- LuPt2Si2 in P4/nmm: GAM mean density of states in a window of roughly ±0.4 eV centred on EF 0.455 states/eV per atom
- HfZrPtAu in P4mm: WC (remark: doubtful: it includes the strain energy of another functional's geometry) ΔH_mix relative to HfZrAu2 (P4mm) and HfZrPt2 (P4mm) 4.514 meV atom⁻¹
- Mo4TeS7 in R3m: HSE (remark: doubtful: it includes the strain energy of another functional's geometry) ΔH_mix relative to MoS2 (R3m) and MoTe2 (R3m) 6.876 meV atom⁻¹
- ScHfSb in P4/nmm, neutral Ar in an interstitial position, cell size N_atoms = 24: r²SCAN maximum host-atom displacement Δr_max 0.195 Å
- TmAl3 in Pm-3m, (111) facet, 7.2 Å thick layer: r²SCAN (remark: doubtful: the cell isn't fully relaxed) surface energy σ 1.4 J m⁻²
- NbRu3Co2Al4 in P4mm, (110) surface, 6.4 Å film: HISS (remark: doubtful: it includes the strain energy of another functional's geometry) surface energy σ 2.5 J m⁻²
- ZrTaSnSe6 in Cm: r2SCAN+D3(BJ) mean density of states in a window of roughly ±0.2 eV centred on EF 0.240 states/eV per atom
- Y4ScS4 in I4/m, (101) facet, 9.1 Å thick layer: r2SCAN+SOC mean density of states in a window of roughly ±0.2 eV centred on EF 0.641 states/eV per atom
- Sb6S3Se2Te4 in Cm, sheet, 1 layer: HSE06+D3 computed minimum vertical band gap 1.218 eV
- NiAl5 in P-3m1, (11-20) facet, 7.0 Å thick layer: HSE (remark: doubtful: it includes the strain energy of another functional's geometry) surface energy σ 1.2 J m⁻²
- WSSe in Pmma, neutral W monovacancy (next to 4 S and 2 Se), 24-atom simulation cell, with respect to the elemental phases: vdW-DF3-opt1 (remark: doubtful: it includes the strain energy of another functional's geometry) E_f 5.6 eV
- Mg3LuSc2N3O3 in C2/m: LDA reciprocal of the direction-averaged inverse hole effective mass 0.222 mₑ
- Ta5WRu4 in P4/mmm: HSE mean density of states in a window of roughly ±0.2 eV centred on EF 0.741 states/eV per atom
- AlB2-type TaB2 in P6/mmm, Hf substituting for Ta, 1 in 8: r²SCAN (remark: doubtful) substitution energy E_sub -1.2 eV
- ZrTiSn in P-62m: r2SCAN+SOC (remark: doubtful: it includes the strain energy of another functional's geometry) ΔEf -0.5 eV/atom
- SrNb5O8 in P4/m, neutral B in an interstitial position, cell size N_atoms = 28: LDA mean density of states in a window of roughly ±0.4 eV centred on EF 0.197 states/eV per atom